crystal & symmetry & functional & remark & result \\
\hline
Mo$_2$Te$_3$Se & P3m1, #156 & r²SCAN + SOC & The undoped crystal's own electrons and holes change the coefficient by 10 μV/K or more up to 10¹⁸ per cm³ at 600 K and up to 10¹⁹ at 900 K, and the second set's often at heavier doping and lower temperature too. Those values, of which some even have their sign reversed, hang on the gap, and on giving electrons and holes the same relaxation time. r2SCAN usually makes a gap too narrow. HSE06 gives these bands a gap of 0.95 eV & undoped conductivity over relaxation time (c, 300 K) 4.4e-07 ×10¹⁸ per Ω m s; undoped conductivity over relaxation time (c, 900 K) 0.054 ×10¹⁸ per Ω m s \\
Zr3MnRh2 & P4/mmm & r²SCAN + SOC & - & magnetic anisotropy constant 0.20 MJ/m³; magnetic anisotropy energy 0.13 meV per magnetic atom \\